DFT results

SrMgSi2P4 in No. 82
functional: r2SCAN
formation energy from the elements: -0.60 eV/atom

Ca2Ag3Ge2 in C2/m
functional: r2SCAN
formation energy from the elements: -0.35 eV/atom